compound & symmetry & case & functional & remark & result \\
\hline
monoclinic HfO2 & P21/c & Lu on Hf's site next to Sc on Hf's site, charge -1, spin 1/2, about C1 symmetry, nucleus: O with 3 Hf at 2.04 to 2.19 Å, 2.71 Å from the atom with the most spin & PBEsol on HSE06 geometries & this charge is never the stable one; the sign means little, as η is near 1 & electric quadrupole interaction constant eQV_zz/h of O-17 -1.52 MHz \\
monoclinic ZrO2 & P21/c & Ge on Zr's site next to N on O's site, charge 0, spin 1/2, on the O site with 3 Zr at a mean 2.09 Å, about C1 symmetry, nucleus: O with 3 Zr at 2.03 to 2.17 Å, 3.01 Å from the atom with the most spin & r²SCAN on HSE06 geometries & this charge is never the stable one & electric quadrupole interaction constant eQV_zz/h of O-17 -0.66 MHz; spin density integrated over the atom's Voronoi cell 0.021 electrons \\
hexagonal La$_{2}$O$_{3}$ & - & C atom occupying an O lattice site, charge 0, spin 1, on the O site with 6 La at a mean 2.73 Å, about C2h symmetry, nucleus: O with 4 La at 2.36 to 2.43 Å, 4.6 Å from the atom with the most spin, mean of 4 alike & r²SCAN on HSE06 geometries & - & electric quadrupole interaction constant eQV_zz/h of O-17 -0.45 MHz; spin density integrated over the atom's Voronoi cell 0.003 electrons \\